{"compound": "a-Al2O3 (7.2 OH/nm²) bearing O-Ru(C6H6)(chd·H)* formed by O-H* + Ru(C6H6)(chd) → O-Ru(C6H6)(chd·H)*", "system": "reaction Ru(C6H6)(chd·H)* + H2 → Ru(chd·H)(H2)* + C6H6 (with the co-reactant's H-H bond parted), 1.11 nm² supercell", "method": "r2SCAN+rVV10", "remark": "not checked against measurements; a higher saddle may lie on the way; a lower path may exist; one patch of a glass that a learned potential made; the slab has a lower form", "transition-state energy relative to the adsorbed state [eV]": 0.96, "apparent barrier (transition state vs. separated reactants) [eV]": 0.84}
{"compound": "amorphous Si3N4 with 4.3 NH2 and 4.3 NH per nm², carrying the product of N-H* + Ru(acac)3 → N-Ru(acac)2* + Hacac", "system": "reaction Ru(acac)2* + H2 → RuH(acac)* + Hacac, 2.33 nm² supercell", "method": "HSE06-D3(BJ)//r2SCAN+rVV10", "remark": "not checked against measurements; a higher saddle may lie on the way; an approximate top, which may be no true saddle; its edge-sharing tetrahedra may be unusually reactive; one patch of a glass that a learned potential made; the slab has a lower form", "transition-state energy relative to the adsorbed state [eV]": 1.19, "apparent barrier (transition state vs. separated reactants) [eV]": 1.08}
{"compound": "bare TiN(100) surface", "system": "reaction [C5H7O2]* + Mo(C6H6)2 → [C5H7O2]Mo(C6H6)* + C6H6 at a full inhibitor layer of acetylacetone (enol) (bound by Hacac → C5H7O2* + ½ H2; 3.4 per nm²), less one molecule per cell,, 1.78 nm² supercell", "method": "rev-vdW-DF2//r2SCAN+rVV10", "remark": "not checked against measurements; its electronic state is in doubt; the top may be a constrained point on the way into the layer", "transition-state energy relative to the adsorbed state [eV]": 1.42}
{"compound": "α-cristobalite SiO2(101) surface with 4.9 Cl atoms per nm²", "system": "reaction Cl* + HfCp(NMe2)3 → NMe2* + Hf(C5H5)Cl(NMe2)2 (HfCp(NMe2)3 = (cyclopentadienyl)tris(dimethylamido)hafnium), 1.63 nm² supercell", "method": "rev-vdW-DF2//r2SCAN+rVV10", "remark": "r2SCAN+rVV10 missed its lab check on barriers; a lower path may exist", "transition-state energy relative to the adsorbed state [eV]": 0.94, "apparent barrier (transition state vs. separated reactants) [eV]": 0.38}
{"compound": "bare Cu(111)", "system": "reaction Mo(PhEt)2 → Mo(PhEt)* + PhEt* (Mo(PhEt)2 = bis(ethylbenzene)molybdenum), 1.48 nm² cell", "method": "RPBE//r2SCAN+rVV10", "remark": "r2SCAN+rVV10 missed its lab check on barriers; crowded by its periodic images; the adsorbed molecule is an ion; the path was followed in a higher electronic state; the saddle covers only part of the step", "transition-state energy relative to the adsorbed state [eV]": 2.40}
{"compound": "bare Ru(0001) slab", "system": "reaction Ir(MeCp)(chd) → Ir(chd)* + MeCp* (Ir(MeCp)(chd) = (1,3-cyclohexadiene)(methylcyclopentadienyl)iridium), 1.01 nm² supercell", "method": "optB88-vdW//r2SCAN+rVV10", "remark": "r2SCAN+rVV10 missed its lab check on barriers; a higher saddle may lie on the way; crowded by its periodic images; the adsorbed molecule has a nearly broken bond", "transition-state energy relative to the adsorbed state [eV]": 0.10}
{"compound": "aminated m-HfO2(001) with 3.8 bridging NH2/nm² and 3.8 bridging OH/nm²", "system": "reaction N-H* + MoO2Cl2 → N-MoO2Cl* + HCl, 1.06 nm² supercell", "method": "HSE06-D3(BJ)//r2SCAN+rVV10", "remark": "r2SCAN+rVV10 missed its lab check on barriers; a higher saddle may lie on the way; the slab has a lower form", "transition-state energy relative to the adsorbed state [eV]": 1.24, "apparent barrier (transition state vs. separated reactants) [eV]": -0.90}
{"compound": "amorphous TiO2 with 4.1 OH per nm², carrying the product of O-H* + Ru(chd)(CO)3 → O-Ru(CO)3(chd·H)*", "system": "reaction Ru(CO)3(chd·H)* + H2 → Ru(CO)2(chd·H)(H2)* + CO, 1.46 nm² supercell", "method": "ωB97M-V//r2SCAN+rVV10", "remark": "not checked against measurements; a lower path may exist; one patch of a glass that a learned potential made; the ligand could probably leave far faster unaided", "transition-state energy relative to the adsorbed state [eV]": 1.38, "apparent barrier (transition state vs. separated reactants) [eV]": 1.24}
{"compound": "hydroxylated hexagonal La2O3(0001) (10.0 OH/nm²)", "system": "reaction O-H* + MoF6 → O-MoF5* + HF (with that O pulled off the surface in the product's settled form), 1.20 nm² supercell", "method": "rev-vdW-DF2//r2SCAN+rVV10", "remark": "r2SCAN+rVV10 missed its lab check on barriers; a higher saddle may lie on the way; an unconfirmed saddle; includes a surface proton's move; the slab has a lower form; the surface has many forms, and lower ones may exist", "transition-state energy relative to the adsorbed state [eV]": 1.68}
{"compound": "Si(100)-(2×1), with one H on each dimer atom, carrying the product of Si-H* + Ru(cymene)(chd) → Si-Ru(cymene)(chd·H)*", "system": "reaction Ru(cymene)(chd·H)* + H2 → Ru(chd·H)(H2)* + cymene (with further changes of bonds), 1.18 nm² supercell", "method": "rev-vdW-DF2//r2SCAN+rVV10", "remark": "not checked against measurements; a lower path may exist; the precursor's own reaction is doubtful", "transition-state energy relative to the adsorbed state [eV]": 1.18, "apparent barrier (transition state vs. separated reactants) [eV]": 1.10}
{"compound": "bare W(110) slab", "system": "reaction MoCl5 → MoCl5* (between the inhibitors) at a full inhibitor layer of pinacolborane (bound by HBpin → BC6H12O2* + ½ H2; 2.7 per nm²), 1.48 nm² supercell", "method": "optB88-vdW//r2SCAN+rVV10", "remark": "not checked against measurements; the adsorbed precursor is ionized, so this holds only at about one per cell; the inhibitors move aside, over an unknown barrier; the top may be a constrained point on the way into the layer", "transition-state energy relative to the adsorbed state [eV]": 1.30}
{"compound": "wurtzite CoO(0001) with 5.7 bridging OH per nm² (a model of cobalt's native oxide)", "system": "reaction C6H11O* + H2O → C6H12O + OH* at a full inhibitor layer of 3-hexyne (bound by hexyne + H* → C6H11*; 2.8 per nm²), 1.40 nm² cell", "method": "optB88-vdW//r2SCAN+rVV10", "remark": "r2SCAN+rVV10 missed its lab check on layers' densities and losses; a higher saddle may lie on the way; includes a rearrangement of the surface; the top comes before the co-reactant splits; this method nearly closes the oxide's gap", "transition-state energy relative to the adsorbed state [eV]": 1.34}
{"compound": "bare Co(0001)", "system": "reaction Hf(MeCp)2Me2 → Hf(MeCp)Me2* + MeCp* (Hf(MeCp)2Me2 = dimethylbis(methylcyclopentadienyl)hafnium), 1.47 nm² cell", "method": "rev-vdW-DF2//r2SCAN+rVV10", "remark": "r2SCAN+rVV10 missed its lab check on barriers; from a constrained structure, not a true saddle", "transition-state energy relative to the adsorbed state [eV]": 1.17, "apparent barrier (transition state vs. separated reactants) [eV]": -0.01}
{"compound": "amorphous Si2N2O with 1.7 NH2, 3.4 OH and 3.4 NH per nm²", "system": "reaction O-H* + Ru(dmbd)(CO)3 → O-Ru(CO)3(dmbd·H)* (Ru(dmbd)(CO)3 = tricarbonyl(2,3-dimethylbutadiene)ruthenium), 1.18 nm² cell", "method": "HSE06-D3(BJ)//r2SCAN+rVV10", "remark": "r2SCAN+rVV10 missed its lab check on barriers; its edge-sharing tetrahedra may be unusually reactive; one patch of a glass that a learned potential made; the slab has a lower form", "transition-state energy relative to the adsorbed state [eV]": 2.10, "apparent barrier (transition state vs. separated reactants) [eV]": 1.22}
{"compound": "amorphous WO3 with 4.1 OH per nm² (a model of tungsten's native oxide)", "system": "reaction C4H10O3P* + H* → C4H10 + HO3P* at a full inhibitor layer of butylphosphonic acid (bound by BuPO3H2 + OH* → PC4H10O3* + H2O; 1.4 per nm²), 1.46 nm² cell", "method": "optB88-vdW//r2SCAN+rVV10", "remark": "r2SCAN+rVV10 missed its lab check on layers' densities and losses; a lower path may exist; one patch of a glass that a learned potential made", "Ea [eV]": 2.65}
{"compound": "hydroxylated (-111) surface of monoclinic ZrO2, with 4.5 bridging OH groups per nm²", "system": "reaction Mo(cht)(CO)3 → Mo(cht)(CO)2* + CO (Mo(cht)(CO)3 = tricarbonyl(cycloheptatriene)molybdenum), 1.33 nm² supercell", "method": "HSE06-D3(BJ)//r2SCAN+rVV10", "remark": "r2SCAN+rVV10 missed its lab check on barriers; a lower, reacted state exists; includes a rearrangement of the surface; the saddle may be that of another motion", "transition-state energy relative to the adsorbed state [eV]": 1.92}